According to HSE06 hybrid DFT, hexagonal RhSnZr in #190 (cell and coordinates from the r²SCAN meta-GGA) has a ballistic-limit conductance per cross-sectional area, current crossing the (0001) plane of 0.355 ×10¹⁵ S/m², a ballistic-limit conductance per cross-sectional area, current crossing the (10-10) plane of 0.108 ×10¹⁵ S/m², a ballistic-limit conductance per cross-sectional area, current crossing the (11-20) plane of 0.111 ×10¹⁵ S/m² and a ballistic-limit conductance per cross-sectional area, current crossing the (10-11) plane of 0.244 ×10¹⁵ S/m².

According to HSE06 hybrid DFT, hexagonal AsPtY in #194 (cell and coordinates from the r²SCAN meta-GGA) has a ballistic-limit conductance per cross-sectional area, current crossing the (0001) plane of 0.276 ×10¹⁵ S/m², a ballistic-limit conductance per cross-sectional area, current crossing the (10-10) plane of 0.183 ×10¹⁵ S/m², a ballistic-limit conductance per cross-sectional area, current crossing the (11-20) plane of 0.179 ×10¹⁵ S/m² and a ballistic-limit conductance per cross-sectional area, current crossing the (10-11) plane of 0.194 ×10¹⁵ S/m².

At the HSE06 hybrid DFT level, MoNi3 in Pmmn (with the a axis shorter than b) (remark: not checked against measurements; this method has a lower state, which isn't used) shows a ballistic-limit conductance per cross-sectional area, current crossing the (111) plane of 0.685 ×10¹⁵ S/m² and an orientation-averaged ballistic conductance per unit area of 0.720 ×10¹⁵ S/m².

At the LAK level, orthorhombic Ir2Si in #62 (r²SCAN geometry, b < a < c setting) shows a ballistic-limit conductance per cross-sectional area, current crossing the (111) plane of 0.431 ×10¹⁵ S/m².

According to HSE06 hybrid DFT, hexagonal LuRhSn in #189 (cell and coordinates from the r²SCAN meta-GGA) has a ballistic-limit conductance per cross-sectional area, current crossing the (0001) plane of 0.413 ×10¹⁵ S/m², a ballistic-limit conductance per cross-sectional area, current crossing the (10-10) plane of 0.351 ×10¹⁵ S/m², a ballistic-limit conductance per cross-sectional area, current crossing the (11-20) plane of 0.351 ×10¹⁵ S/m² and a ballistic-limit conductance per cross-sectional area, current crossing the (10-11) plane of 0.430 ×10¹⁵ S/m².

At the HSE06 hybrid DFT level, orthorhombic LuZn2 in #74 (r2SCAN-relaxed structure, a < b < c) shows a ballistic-limit conductance per cross-sectional area, current crossing the (001) plane of 0.428 ×10¹⁵ S/m², a ballistic-limit conductance per cross-sectional area, current crossing the (100) plane of 0.574 ×10¹⁵ S/m², a ballistic-limit conductance per cross-sectional area, current crossing the (010) plane of 0.527 ×10¹⁵ S/m², a ballistic-limit conductance per cross-sectional area, current crossing the (110) plane of 0.576 ×10¹⁵ S/m², a ballistic-limit conductance per cross-sectional area, current crossing the (101) plane of 0.556 ×10¹⁵ S/m² and a ballistic-limit conductance per cross-sectional area, current crossing the (011) plane of 0.506 ×10¹⁵ S/m².

According to r²SCAN + spin-orbit coupling, cubic Al2LiPd in #225 (cell and coordinates from the r²SCAN meta-GGA) has a ballistic-limit conductance per cross-sectional area, current crossing the (001) plane of 0.660 ×10¹⁵ S/m², a ballistic-limit conductance per cross-sectional area, current crossing the (110) plane of 0.675 ×10¹⁵ S/m² and a ballistic-limit conductance per cross-sectional area, current crossing the (111) plane of 0.718 ×10¹⁵ S/m².

At the LAK level, orthorhombic As2Co in #58 (after r2SCAN structural relaxation, unit cell with c < a < b) shows a ballistic-limit conductance per cross-sectional area, current crossing the (001) plane of 0.522 ×10¹⁵ S/m², a ballistic-limit conductance per cross-sectional area, current crossing the (100) plane of 0.200 ×10¹⁵ S/m², a ballistic-limit conductance per cross-sectional area, current crossing the (010) plane of 0.203 ×10¹⁵ S/m², a ballistic-limit conductance per cross-sectional area, current crossing the (110) plane of 0.199 ×10¹⁵ S/m², a ballistic-limit conductance per cross-sectional area, current crossing the (101) plane of 0.452 ×10¹⁵ S/m² and a ballistic-limit conductance per cross-sectional area, current crossing the (011) plane of 0.461 ×10¹⁵ S/m².

At the r2SCAN meta-GGA level, Pd2As in Cmc21 (r2SCAN structure, axes a < c < b) shows a ballistic-limit conductance per cross-sectional area, current crossing the (001) plane of 0.287 ×10¹⁵ S/m², a ballistic-limit conductance per cross-sectional area, current crossing the (100) plane of 0.302 ×10¹⁵ S/m², a ballistic-limit conductance per cross-sectional area, current crossing the (010) plane of 0.293 ×10¹⁵ S/m², a ballistic-limit conductance per cross-sectional area, current crossing the (110) plane of 0.300 ×10¹⁵ S/m², a ballistic-limit conductance per cross-sectional area, current crossing the (101) plane of 0.298 ×10¹⁵ S/m² and a ballistic-limit conductance per cross-sectional area, current crossing the (011) plane of 0.295 ×10¹⁵ S/m².

At the LAK level, LaNiZn in P-62m (r2SCAN structure) shows a ballistic-limit conductance per cross-sectional area, current crossing the (0001) plane of 0.606 ×10¹⁵ S/m², a ballistic-limit conductance per cross-sectional area, current crossing the (10-10) plane of 0.398 ×10¹⁵ S/m², a ballistic-limit conductance per cross-sectional area, current crossing the (11-20) plane of 0.399 ×10¹⁵ S/m² and a ballistic-limit conductance per cross-sectional area, current crossing the (10-11) plane of 0.584 ×10¹⁵ S/m².

At the r2SCAN meta-GGA level, half-Heusler MgNiSb (cell and coordinates from the r²SCAN meta-GGA) shows a ballistic-limit conductance per cross-sectional area, current crossing the (001) plane of 0.709 ×10¹⁵ S/m², a ballistic-limit conductance per cross-sectional area, current crossing the (110) plane of 0.697 ×10¹⁵ S/m² and a ballistic-limit conductance per cross-sectional area, current crossing the (111) plane of 0.738 ×10¹⁵ S/m².

At the r²SCAN + spin-orbit coupling level, MgCd in Pmma (r2SCAN structure, axes b < a < c) shows a ballistic-limit conductance per cross-sectional area, current crossing the (001) plane of 0.516 ×10¹⁵ S/m², a ballistic-limit conductance per cross-sectional area, current crossing the (100) plane of 0.544 ×10¹⁵ S/m², a ballistic-limit conductance per cross-sectional area, current crossing the (010) plane of 0.621 ×10¹⁵ S/m², a ballistic-limit conductance per cross-sectional area, current crossing the (110) plane of 0.618 ×10¹⁵ S/m², a ballistic-limit conductance per cross-sectional area, current crossing the (101) plane of 0.531 ×10¹⁵ S/m² and a ballistic-limit conductance per cross-sectional area, current crossing the (011) plane of 0.587 ×10¹⁵ S/m².